First-principles data

Zr2SrBaO6 (space group Cmmm, #65); LAK (remark: doubtful: it includes the strain energy of another functional's geometry); formation enthalpy -3.64 eV atom⁻¹
cubic Mg2Ge; LDA; formation enthalpy -0.31 eV atom⁻¹ [experiment: formation enthalpy = -115.2 kJ/mol, or -0.398 eV/atom (cubic, 298 K)]
AlGaCu3Ce (space group P2/m, #10); LDA; formation enthalpy -0.34 eV atom⁻¹
Li2Mn3VO8 (space group R-3m); r²SCAN (remark: doubtful: it includes the strain energy of another functional's geometry); formation enthalpy -2.25 eV atom⁻¹
Al5GaP3As3 (space group P3m1, #156); LDA; formation enthalpy -0.53 eV atom⁻¹
Ba2SbNbO6 (space group Amm2, #38); GGA-PBE; formation enthalpy -2.43 eV atom⁻¹
BN, isolated sheet; GGA-PBE; formation enthalpy -1.29 eV atom⁻¹
GaInP2 (space group P3m1, #156); GGA-PBE; formation enthalpy -0.28 eV atom⁻¹
BaGa2HfO6 (space group I-42m); GGA-PBEsol; formation enthalpy -2.42 eV atom⁻¹
ScAlN2 (space group P3m1, #156); r2SCAN+rVV10 (remark: doubtful: it includes the strain energy of another functional's geometry); formation enthalpy -1.84 eV atom⁻¹
gupeiite (Fe3Si); GGA-PBE; formation enthalpy -0.30 eV atom⁻¹ [experiment: formation enthalpy = -93.8 kJ/mol (298 K)]
Ca3GeSe4 (space group Pmmm, #47); GGA-PBEsol; formation enthalpy -1.56 eV atom⁻¹
TlAgSTe (space group P1, #1); PET-OMat-S (machine-learned potential); formation enthalpy -0.13 eV atom⁻¹
Sr2RuSnO6 (space group I4/m); GGA-PBE (remark: doubtful: it includes the strain energy of another functional's geometry); formation enthalpy -1.89 eV atom⁻¹
Sc4InN5 (space group C2/m); PET-MAD-S 1.6 (machine-learned potential); formation enthalpy -1.76 eV atom⁻¹
CdCuAl4O8 (space group F-43m); MACE-MPA-0 (machine-learned potential); formation enthalpy -2.49 eV atom⁻¹
ZrHf5N6 (space group P-6m2, #187); RPBE (remark: doubtful: it includes the strain energy of another functional's geometry); formation enthalpy -1.72 eV atom⁻¹
Bi2TlIn (space group P3m1, #156); GGA-PBEsol; formation enthalpy 0.17 eV atom⁻¹
Ti2V2Si3Ge (space group Pm); PET-MAD-S 1.6 (machine-learned potential); formation enthalpy -0.54 eV atom⁻¹
BaMnSTe (space group Pmm2); GGA-PBEsol; formation enthalpy -1.03 eV atom⁻¹
Sn2Ge5Si (space group R3m, #160); SCAN; formation enthalpy 0.09 eV atom⁻¹
CoRuSi4 (space group P4/mmm, #123); r2SCAN+rVV10 (remark: doubtful: it includes the strain energy of another functional's geometry); formation enthalpy -0.35 eV atom⁻¹
NbTi4N5 (space group Immm, #71); PET-OMat-S (machine-learned potential); formation enthalpy -1.61 eV atom⁻¹
Ni3Pd2Fe4Mn (space group P4mm, #99); PET-OMat-S (machine-learned potential); formation enthalpy -0.04 eV atom⁻¹
In3As2Sb (space group Cm, #8); r²SCAN; formation enthalpy -0.33 eV atom⁻¹
Zr2HfN3 (space group C2/c, #15); GGA-PBE (remark: doubtful: it includes the strain energy of another functional's geometry); formation enthalpy -1.93 eV atom⁻¹
SnSi7C8 (space group P3m1, #156); LDA; formation enthalpy -0.06 eV atom⁻¹
SnNiAg2 (space group Pm, #6); PET-OMat-S (machine-learned potential); formation enthalpy 0.04 eV atom⁻¹
α-GeSe (space group Pnma); PET-OMat-S (machine-learned potential) (remark: doubtful: it includes the strain energy of another functional's geometry); formation enthalpy -0.22 eV atom⁻¹ [experiment: formation enthalpy = -50.3 kJ/mol (298.15 K)]
PbAl2ZrO6 (space group R32); MACE-MPA-0 (machine-learned potential); formation enthalpy -2.67 eV atom⁻¹
In4Te2SeS (space group Cm); LDA (remark: doubtful: it includes the strain energy of another functional's geometry); formation enthalpy -0.34 eV atom⁻¹
RhVO3 (space group R3c, #161); PBE+U; formation enthalpy -1.84 eV atom⁻¹